Simulation summary

| formula | system | functional | remark | log10 of the net rate per site in s⁻¹, ignoring competing reactions (150 °C) | log10 of the net rate per site in s⁻¹, ignoring competing reactions (250 °C) | log10 of the net rate per site in s⁻¹, ignoring competing reactions (350 °C) |
|---|---|---|---|---|---|---|
| amorphous Ta2O5 film surface with an areal OH density of 4.7/nm² | reaction Ru(tmm)(CO)3 → Ru(tmm)(CO)2* + CO (Ru(tmm)(CO)3 = tricarbonyl(trimethylenemethane)ruthenium) at a full inhibitor layer of acetic acid (bound by AcOH + OH* → C2H3O2* + H2O; 3.9 per nm²), less one molecule per cell,, 1.27 nm² cell, gas at 10 Pa | transition-state theory on HSE06-D3(BJ)//r2SCAN+rVV10 | not checked against measurements; from a constrained structure, not a true saddle; one patch of a glass that a learned potential made; other bonds change too; the slab has a lower form; with estimated vibrations | -11.2 | -8.9 | -7.6 |